DFT results

| compound | symmetry | system | method | remark | result |
|---|---|---|---|---|---|
| ScPtAl | Pnma | neutral Al interstitial, 24-atom cell, from the pure elements | PBEsol | - | formation enthalpy 1.85 eV |
| Zr₂Ru₁₂Si₇ | P6̄, hexagonal | neutral Zrᵢ center, 42 atoms per supercell | HSE06 | - | density of states N(E) averaged over approximately EF ± 0.4 eV 0.476 states/eV per atom |
| Sr₂SbBr | R3̄m, rhombohedral | - | HSE12 | - | computed VBM–CBM gap 1.86 eV |
| AuIn₂ | Fm3̄m, cubic | - | rev-vdW-DF2 | - | density of states N(E) averaged over approximately EF ± 0.4 eV 0.314 states/eV per atom |
| ZnAlNO | Pmc2₁, orthorhombic | - | r2SCAN | - | computed maximum gap around the Fermi energy 2.482 eV; computed energy gap between occupied and unoccupied states 2.482 eV |
| CaNi₂AlGa | F222, orthorhombic | - | PBEsol | - | density of states N(E) averaged over approximately EF ± 0.4 eV 0.576 states/eV per atom; ΔE_mix vs. I4/mmm CaNi₂Ga₂ and I4/mmm CaNi₂Al₂ 0.438 meV/atom |
| TaWN | P4/nmm | (100) surface, 6.1 Å film | PBEsol | - | γ_surf 3.63 J/m^2 |
| NiCu₂Zn₃ | P4/mmm, tetragonal | - | r2SCAN | - | mean atomic volume 12.2 Å³/atom |
| In₆AlP₇ | R3m, rhombohedral | Pb_In center (site 2 of 6), on 1 of 18 sublattice sites | r2SCAN | - | lattice parameter a 4.144 Å; unit cell dimension c 71.35 Å; average distance from the impurity site to the 4 nearest atoms 2.701 Å; volume change per atom 1.162 % |
| BaSr₂Pd | Cmcm, orthorhombic | Ca_Sr center, on 1 of 12 sublattice sites | r2SCAN+SOC | doubtful: it includes the strain energy of another functional's geometry | substitutional energy -0.04 eV |
| ordered Mg₀.₇₅Cd₀.₂₅O | Cmmm, orthorhombic | S_O center (next to 1 Cd and 5 Mg), on 1 of 16 sublattice sites | rev-vdW-DF2 | - | computed maximum gap around the Fermi energy 2.248 eV; computed energy gap between occupied and unoccupied states 2.248 eV |
| Zn₂Ge₃O₈ (100) | C2/m, monoclinic | 14.4 Å thin film | HISS | - | E_vac − E_VBM 8.02 eV |
| K₂MgH₄Cr₂O₁₀ | P1̄, triclinic | Cl_O center (site 2 of 5), on 1 of 20 sublattice sites | PBEsol | doubtful | computed maximum gap around the Fermi energy 2.390 eV |
| ordered SnS₁.₂Se₀.₈ | C2/m, monoclinic | 2D sheet, 2 monolayers | HSE06+D3 | - | average nearest-neighbor distance 2.591 Å; height difference Δz between the highest and lowest atoms 9.434 Å; average layer-to-layer distance 6.240 Å |
| RhPt₂Zn₄ | I4/mmm, tetragonal | neutral Rh_Zn center, 28 atoms per supercell | HSE06 | - | density of states N(E) averaged over approximately EF ± 0.4 eV 0.256 states/eV per atom |
| Sr2IrCoSi2 | P-4m2 | neutral Si vacancy, 24-atom cell | HSE06 | - | density of states N(E) averaged over approximately EF ± 0.4 eV 0.479 states/eV per atom |
| 4Hb-TaSe₂ | - | Lu_Ta center (site 2 of 2), on 1 of 12 sublattice sites | optB88-vdW | - | density of states N(E) averaged over approximately EF ± 0.4 eV 0.530 states/eV per atom |
| Zr2Ru3PdSi3 | Amm2 | neutral Si vacancy (next to 1 Pd, 6 Ru and 2 Zr), 36-atom cell, from the pure elements | PET-OMat-S (machine-learned potential) | - | formation enthalpy 2.90 eV |
| Au₆Ag₅Ge (010) | C2/m, monoclinic | 13.0 Å thin film | HSE12s | - | workfunction 4.45 eV |
| ordered Ta₀.₅Nb₀.₅Mo (010) | Cmm2, orthorhombic | 6.9 Å thin film | HSE06 | - | density of states N(E) averaged over approximately EF ± 0.2 eV 0.860 states/eV per atom |
| Fr2ScTlBr6 | Fm-3m | neutral Sc-on-Br antisite, 30-atom cell | PBEsol | - | net μ_spin per cell 4 μ_B; largest local magnetic moment (spin contribution) 1.020 μ_B |
| La2VPt3Si4 | P-4m2 | neutral Si-on-Pt antisite (5-fold site), 30-atom cell | HSEsol | - | density of states N(E) averaged over approximately EF ± 0.4 eV 0.313 states/eV per atom; spin polarization near the Fermi level 5.36 %; net μ_spin per cell 7.469 μ_B; largest local magnetic moment (spin contribution) 2.301 μ_B |
| Y₄CuAg₃Se₈ | P3m1, trigonal | - | r2SCAN | - | mean atomic volume 25.5 Å³/atom |
| NbCoP | Pnma | - | SOGGA11 | - | computed VBM–CBM gap 0.00 eV |
| BSi₂P | I4̄2d, tetragonal | - | LDA | - | elastic stiffness constant C44 117.4 GPa; Poisson's ratio (Voigt–Reuss–Hill average) 0.189; HV (empirical estimate) 14.70 GPa; longitudinal sound speed in the polycrystalline material 9.684 km/s; shear sound speed (polycrystalline) 5.998 km/s; Debye temperature derived from elastic moduli 797.9 K |
| Ti₂Mo₃Si₄ | P2₁/c, monoclinic | Sb_Si center (next to 4 Mo, 1 Si and 4 Ti), on 1 of 16 sublattice sites | r2SCAN | - | substitutional energy 2.01 eV |
| LaAgAl₄Ge₂ | R3̄m, rhombohedral | neutral Va_Ge center, 32 atoms per supercell | r2SCAN | - | density of states N(E) averaged over approximately EF ± 0.4 eV 0.259 states/eV per atom |
| KNbO₃ | Amm2, orthorhombic | - | HSE06 | - | computed maximum gap around the Fermi energy 3.427 eV; computed energy gap between occupied and unoccupied states 3.427 eV |
| YPd₅Te | P4/mmm, tetragonal | Gd_Y center, on 1 of 4 sublattice sites | PBEsol | - | density of states N(E) averaged over approximately EF ± 0.4 eV 0.359 states/eV per atom; spin polarization near the Fermi level -0.05 %; net μ_spin per cell 7.06 μ_B; largest local magnetic moment (spin contribution) 6.969 μ_B |
| Cu2SnS3 | Imm2 | (010) surface, 22.8 Å film | r2SCAN | - | computed VBM–CBM gap 0.00 eV |
| Cr₂AlB₂ MAB phase (100) | - | 8.7 Å thin film | MACE-MPA-0 (machine-learned potential) | - | γ_surf 2.98 J/m^2 |
| Ca2Pd3GaGe4 | P-4m2 | - | HSE06 | - | density of states N(E) averaged over approximately EF ± 0.4 eV 0.318 states/eV per atom |